First-principles data

PBEsol ΔSCF on r2SCAN+rVV10 geometries predicts that a surface Si atom (bonded to 3 Si, and to I of the adsorbate; 1.5 Å below the adsorbate-free surface's top heavy atom) beside reacted SiH2I2 (split into FH2ISi (with F from the slab, with no bond to the surface) and I (on Si)) on dimerized Si(100) (2×1) with a monolayer of F, one on each dimer atom (θ = 0.85 nm⁻²) (remark: its lab check passed, but had no case like this; other products may be lower) has a Si 2p3/2 core ionization energy (relative to the vacuum level of the surface with no adsorbate, calibrated using one experimental peak) of 106.21 eV and a Si 2p3/2 CLS relative to the substrate component of 0.58 eV.
ωB97X-D3(BJ) gives the transition state of the gas-phase protolysis Rh(hfac)(CO)2 + HCOOH → Rh(HCOO)(CO)2 + Hhfac (singlet path; Hhfac: hexafluoroacetylacetone (enol), hfac: hexafluoroacetylacetonate) a breaking Rh–O bond length of 2.08 Å, a MBO(Rh–O) for the breaking bond of 0.14, a breaking H–O bond length of 1.29 Å, a MBO(H–O) for the breaking bond of 0.36, a length of the forming Rh–O bond of 2.06 Å and a Mayer bond order of the incipient Rh···O bond of 0.30.
HSE06-D3(BJ)//r2SCAN+rVV10 predicts that the etch step (*Ge)(*Si)SiH2 → the surface without it + SiH2(g) (SiH2 leaving; once the site has reacted with 1 H2) on Si0.5Ge0.5(100)-(2×1), with one H on each dimer atom (at the Si that starts bonded to H at 1.49, H at 1.49, Si at 2.35 and Ge at 2.39 Å, whose 2.39 Å bond breaks, whose 2.35 Å bond breaks, 1.22 nm² cell) (remark: its k-points omit Γ, so the gap may be too wide; one random arrangement of the alloy) has a calculated energy gap Eg of the thin slab with its surface states prior to the reaction of 2.14 eV, a position of the slab's highest filled level prior to reaction, with the vacuum level set to zero of -5.29 eV, a vacuum-aligned LUMO level of the starting slab of -3.15 eV, a calculated band gap Eg of the thin slab after reaction (surface states included, any gas-phase product removed) of 1.01 eV, a highest occupied eigenvalue of the reacted slab, referenced to the vacuum level, with no gas-phase products present of -5.34 eV and a vacuum-aligned lowest unoccupied level of the product slab, free of gaseous products of -4.33 eV.
HSE06 predicts that an O vacancy near the interface of GeO2 on Ge(001) (0.4 Å into the amorphous GeO2 from interface 1, at a site bonded to 2 Ge, Fermi level at the VBM of Ge, against O2 molecules) (remark: one site in one model; not checked against measurements) has a formation energy of the +1 charge state of 3.73 eV, a formation energy of the 0 charge state of 3.30 eV, a formation energy of the -1 charge state of 4.31 eV and a formation energy of the -2 charge state of 4.87 eV.
r2SCAN gives a Ga atom (bonded to 4 O; 2.76 Å from the defect) at an O vacancy (charge +2; the missing O was bonded to 1 In and 2 Ga; nearest metals Ga at 2.2 Å, In at 2.2 Å, Ga at 2.8 Å, Zn at 3.0 Å and In at 3.1 Å) in amorphous 2:3:1 indium-gallium-zinc oxide (remark: not checked against measurements; a learned potential made the glass; without the cell's charged background, about 0.2 eV higher per unit of positive charge; with the core hole its sign may differ) a Ga 1s BE shift (initial state only) vs. mean Ga BE of the defect-free film of 0.03 eV and an initial-state chemical shift of the Ga 1s XPS binding energy from the same atom's defect-free value of -0.10 eV.
RPBE on r2SCAN+rVV10 geometries predicts that a shorted capacitor of polar (Pca21) Hf0.5Zr0.5O2 (001) on Ti-ended TiN(111) and under Mo(110) (8 cation planes thick, ordered alloy, rock-salt TiN and bcc Mo strained to fit the film, abrupt single-domain model, polarization counted from cubic fluorite, polarized away from the top interface) (remark: the same calculation in HSE06 missed its lab check; the film became distorted at an interface) has an electron barrier height for polarization directed away from the interface of 1.32 eV, a Schottky barrier for electrons ΦBn (P toward the contact) of 0.32 eV, a hole barrier Φh at the interface with negative bound polarization charge of 2.79 eV and a hole Schottky barrier height with polarization pointing toward the interface of 3.79 eV.
r2SCAN+rVV10 predicts that AlN(10-10), with one NH2 on each top Al and one H on each top N, after adsorbing 8.6 HCl per nm² (0.93 nm² cell) (remark: a rebuilt layer, which a real surface needn't reach) has an initial mean Bader charge on lifted surface N with 1 bonds to added H of -1.55 e and an average Bader atomic charge after the modification, for lifted surface N bonded to 1 of the added H of -1.28 e.
PBEsol at r2SCAN's lattice predicts that a boron-on-silicon substitution paired with a phosphorus-on-silicon substitution (BSi–PSi) in β-Si3N4 (charge state +1, C1 symmetry) (remark: the defect has a further local mode, which wasn't calculated) has an average P–N bond length (4 bonds of the defect P, 84-site supercell, single k-point) of 1.667 Å and an average B–N bond length (2 bonds of the defect B, 84-site supercell, single k-point) of 1.576 Å.
DD-PBE0 on HSE06 geometries predicts that a nitrogen-on-oxygen substitution paired with a phosphorus-on-silicon substitution (NO–PSi) in zircon-type ZrSiO4 (charge +1, spin 1/2, about Cs symmetry, nucleus: Si with 4 O at 1.62 to 1.63 Å, 3.55 Å from the atom with the most spin, mean of 2 alike) has a Voronoi atomic spin population ρ of 0.000 electrons.
RPBE ΔSCF on r2SCAN+rVV10 geometries predicts that an O atom (bonded to C, and to 3 Co of the surface) of intact adsorbed CF3COOH on clean Co(0001) (θ = 1.19 nm⁻²) (remark: not checked against measurements) has a ΔBE(O 1s) vs. O bonded to C in CF3COOH(g) (adsorbate-free surface work function Φ added) of -3.37 eV.
r2SCAN gives Y,F-codoped polar orthorhombic Hf0.5Zr0.5O2 (Pca2₁) with Y on 3.12% of cation sites and F on 1.56% of anion sites (stress-free, one SQS (Zr16Hf15YO63F), homogeneous switching, polar layers become spacers and spacers become polar) (remark: the same calculation in r2SCAN+rVV10 missed its lab check; another path to the same state is lower; real films switch at far lower fields) an intrinsic switching field from the maximum slope of the energy path, forward of 13.6 MV/cm and an intrinsic coercive field from the maximum slope of the switching path, backward of 11.4 MV/cm.
ωB97X-D3(BJ) gives the gas-phase protolysis CuI + HN(CH3)2 → Cu(N(CH3)2) + HI a ΔrS(298 K, 1 bar) of -3.9 J/(mol K) and a ΣZPE(products) − ΣZPE(reactants) of -18.7 kJ mol⁻¹.
r2SCAN+rVV10 predicts that the band of the Si-O stretch of O bonded to Ga and Si (one mode per cell) at the reacting site after the step O-SiH2(NEt2)* + H2O → O-SiH2(OH)* + HNEt2 (earlier: SiH2(NEt2)2 binds at O-H and loses NEt2 as HNEt2) on amorphous InGaZnO4 with 6.9 OH per nm² (1.2 nm² cell) (remark: such values missed their lab check in r2SCAN+rVV10; one small patch, and a learned potential made the glass; the product may have lower forms) has a harmonic frequency of 1012 1/cm and a harmonic frequency with H replaced by D of 1008 1/cm.
PBEsol on HSE06 geometries predicts that interstitial H (charge 0; spin moment 1 μB; 0.9 Å into the amorphous SiO2 from the interface; nearest its centre are H at 0.0 Å, Si at 1.5 Å and O at 2.4 Å) in a stack of SiO2/Si0.75Ge0.25(001) strained to Si (remark: atoms' shifts narrowly missed their lab check; one small model of the interface; the alloy is an ordered stand-in) has a defect-induced Si 2p core-level binding-energy shift without final-state effects, for an individual atom 1.5 Å from the defect centre of -0.09 eV, a defect-induced O 1s BE shift without final-state effects (mean of 2 atoms 2.4 Å from the defect center) of 0.00 eV, a defect-induced O 1s BE shift without final-state effects (mean of 3 atoms 2.6 Å from the defect center) of -0.01 eV, a defect-induced Si 2p core-level binding-energy shift without final-state effects, for an individual atom 2.6 Å from the defect centre of 0.06 eV, a defect-induced Si 2p core-level binding-energy shift without final-state effects, for an individual atom 2.7 Å from the defect centre of 0.01 eV and a defect-induced chemical shift of the oxygen 1s binding energy (initial state, one atom, lower-valued of 2 environments at 2.7 Å from the defect centre) of 0.00 eV.
HSE06-D3(BJ)//r2SCAN+rVV10 predicts that the reaction NH3(g) → NH2* + H* (dissociative adsorption; NH2 goes to the Ge atom and H to the Sn atom) at the two atoms of one dimer (bare Ge and bare Sn) on 2×1-reconstructed clean Ge(001) (surface cell area 2.56 nm²) (remark: r2SCAN+rVV10 missed its lab check on barriers) has a barrier height referenced to the adsorbed state of 1.89 eV, an ETS relative to separated reactants of 0.67 eV and a reverse activation energy of 1.20 eV.
optB88-vdW//rev-vdW-DF2 gives the reaction SiHF2* → SiHF* + F* on Si/Ti-terminated Ti5Si3(0001) (remark: not checked against measurements; the program warned about an electronic state) a ΔE of reaction with adsorbates at infinite separation of -0.84 eV.